Simulation summary

compound, space group, system, theory, remark, substitution energy [eV]
Sr3Ga8, C2/m, "Cd substituting for Ga (site 2 of 4), 1 in 24", PET-MAD-S 1.6 (machine-learned potential), -, 0.62
TaRuCu2, "I4/mmm, no. 139", "Ni on the Ru site (Ni_Ru), 1 in 9", PBEsol, -, 0.28
Cu3PSe4, Pmn21, "Cd substituting for Cu (site 1 of 2), 1 in 12", PBEsol, -, 0.09
AgCd2AlTe4, I-42m, "Sb substituting for Te, 1 in 16", HSE06, doubtful: it includes the strain energy of another functional's geometry, 1.88
LaScNiS3, P21/m, "Se substituting for S (4-fold site), 1 in 12", PET-OMat-S (machine-learned potential), -, 0.41
Ti2SiAs3, P-4m2, "Ta substituting for Ti, 1 in 8", r²SCAN, -, 0.62
FeVO4, "I-4m2, no. 119", "W on the vanadium site (W_V), 1 in 4", HSE06, doubtful: it includes the strain energy of another functional's geometry, 1.70
ordered Ti2Sn0.5Si0.5N, "P-6m2, no. 187", "O on the N site (O_N), 1 in 8", MACE-MPA-0 (machine-learned potential), -, -1.33
Sc8C3Se3O, "R-3m, no. 166", "N on the C site (N_C), 1 in 6", PET-OMAD-S (machine-learned potential), -, -2.41
Ti5Al2CN2, "R-3m, no. 166", "Bi on the Ti site (Bi_Ti) (next to 6 N), 1 in 20", r²SCAN, -, 10.03
WPt2, Immm, "Sn substituting for Pt, 1 in 18", LDA, doubtful: it includes the strain energy of another functional's geometry, 1.83
Zr4AlN2, "Cmcm, no. 63", "Cl on the N site (Cl_N), 1 in 8", BEEF-vdW, doubtful: it includes the strain energy of another functional's geometry, 2.57
CdHg2Te3, "P3m1, no. 156", "Ga on the Hg site (Ga_Hg) (site 3 of 4), 1 in 12", SevenNet-l3i5 (machine-learned potential), -, -0.25
ordered Cd0.5Zn0.5Se0.75Te0.25, "C2, no. 5", "As on the Te site (As_Te), 1 in 4", LDA, doubtful: it includes the strain energy of another functional's geometry, 1.42
MgLa2Cu4Si3, "C222, no. 21", "Al on the Si site (Al_Si) (5-fold site), 1 in 9", r2SCAN+SOC, doubtful: it includes the strain energy of another functional's geometry, 0.69
Ti7As2S2, "Imm2, no. 44", "Cl on the S site (Cl_S), 1 in 6", r²SCAN, -, 2.35